DFT results

Crystal	Space group	System	Theory	Remark	Result
reaction AlH(N(CH3)2)2* → AlH(N(CH3)2)* + N(CH3)2* on Al-terminated NiAl(100)	-	-	optB88-vdW//rev-vdW-DF2	the same calculation in rev-vdW-DF2 missed its lab check	forward activation barrier from the adsorbed reactant 0.86 eV; ETS relative to the gas-phase reactant -2.67 eV
NbB2	P6/mmm	Fe on Nb's site	PBEsol on r²SCAN geometries	not checked against measurements	Fe impurity formation energy, referenced to bulk Fe and bulk Nb 2.25 eV